compound, space group, case, theory, result
Cd2 Ti3, #166, lattice fixed to that of Ti3Al2, PET-OMat-S (machine-learned potential), lowest ω_opt(Γ) (< 0 if imaginary) 124.2 cm-1
Cd1 Mg1 S4 Zn2, #111, -, PET-MAD-S 1.6+D3(BJ) (machine-learned potential), "lowest ω_opt(Γ) (< 0 if imaginary) 70.19 cm-1; average lattice thermal conductivity at 300 K 11.47 W/m·K; κ_ph(300 K) perpendicular to the c axis 11.46 W/m·K; κ_L,c(300 K) 11.51 W/m·K; average lattice thermal conductivity of the isotopically pure crystal at 300 K 12.06 W/m·K"